DFT (PBE) predicts that a sheet of BiCl3 has a conduction band minimum below the vacuum level of 3.97 eV.

PBE+D3(BJ) predicts that Ga3Al3As5Sb (Cm) (+2% biaxial strain in the (001) plane) has an electron effective mass of 0.05 mₑ.

DFT (r2SCAN) gives Pb<sub>2</sub>TiSnO<sub>6</sub> (lead titanium tin oxide) (No. 123) (at the lattice parameters of Ba<sub>2</sub>TiSnO<sub>6</sub>) a nearest-neighbor distance averaged over all atoms of 2.177 Å and an average distance from the Pb site to its 12 nearest neighbors of 2.876 Å.

DFT (PBE) predicts that In3AlO6 (R3) (-1.6% uniaxial strain along [0001]) (remark: doubtful) has a hole conductivity effective mass (directional harmonic mean) of 2.501 mₑ.

r²SCAN+D3(BJ) predicts that Sn<sub>5</sub>S<sub>3</sub>Se<sub>7</sub> (No. 156) (+3% biaxial strain parallel to (0001)) has a perpendicular strain ε<sub>⊥</sub> along the (0001) normal of -2.821 %.

PBE+D4 predicts that hexagonal mercuric oxide has an energy difference ΔE with respect to the Pnma phase of 1.08 meV/atom.

DFT (PBEsol) gives YScAlN3 (Imm2) (-1% biaxial strain in the (010) plane) an average volume per atom of 11.3 Å³/atom.

DFT (r2SCAN) gives Zn<sub>2</sub>STe (No. 160) (+2.25% strain applied along the [0001] axis) an average volume per atom of 24.0 Å³/atom.

MACE-MPA-0 (machine-learned potential) gives TiSiO<sub>4</sub> (titanium orthosilicate) (No. 164) an average volume per atom of 20.6 Å³/atom.

DFT (PBE) gives SrLaGaO<sub>4</sub> (strontium lanthanum gallate) (No. 107) an average volume per atom of 13.8 Å³/atom.

DFT (PBE) gives Sn<sub>4</sub>S<sub>7</sub>Se (No. 160) an electron effective mass of 0.43 mₑ.

DFT (r2SCAN) predicts that TiTaNbN<sub>3</sub> (titanium tantalum niobium nitride) (No. 5) has a theoretical E<sub>gap</sub> of 0.00 eV.